Simulation summary

formula & symmetry & case & method & density of states N(E) averaged over approximately E$_{F}$ ± 0.2 eV [states/eV per atom] \\
\hline
Pd$_{6}$CuAl$_{2}$ & Fmmm & (100) face, 8.0 Å film & HSE06 & 0.235 \\
AgCu4 & P4/nmm & (101) surface, 10.7 Å film & HSE06 & 0.236 \\
Sr$_{6}$RhSb$_{2}$ & - & (10-10) film, about 8 Å thick (on the ordered crystal's own axes), with Ca for the outermost Sr & PBEsol+D3(BJ)-ATM & 0.515 \\
ZrAg$_{4}$ & Immm & (001) face, 7.3 Å film & PBEsol & 0.468 \\
WIr$_{2}$Ga & P4/mmm & (110) face, 4.0 Å film & r²SCAN+SOC & 0.924 \\
Pt2Si3 & P63/mmc & (10-10) surface, 6.8 Å film & SG4 & 0.580 \\
Hf$_{3}$RhCo$_{2}$ & Cmmm & (100) face, 9.0 Å film & PBEsol & 0.698 \\
Sc$_{3}$Pd$_{2}$In$_{3}$ & P-62m & (10-10) face, 12.8 Å film & optB88-vdW & 0.804 \\
V$_{5}$Cr$_{4}$ & I4/mmm & (110) face, 12.3 Å film & MGGAC & 0.984 \\
YOs$_{2}$Si$_{2}$ & I4/mmm & (100) face, 6.2 Å film & r²SCAN & 0.706 \\
TiNbMo$_{2}$N$_{4}$ & P-6m2 & (11-20) face, 7.1 Å film & BEEF-vdW & 0.553 \\
Pd$_{3}$In$_{2}$Sb & Cmcm & (110) face, 12.2 Å film & SOGGA & 0.485 \\